Computed values

Q: What does DD-PBE0 on HSE06 geometries give for a Sc-for-Al substitution paired with a Ca-for-Al substitution in AlN (charge +1, spin 1, about Cs symmetry, nucleus: Ca with 5 N at 2.18 to 2.75 Å, part of the defect, 2.22 Å from the atom with the most spin)?
A: The quadrupole coupling constant e²qQ/h of ⁴³Ca is -3.86 MHz and the atomic spin population (Voronoi partitioning) is 0.100 electrons.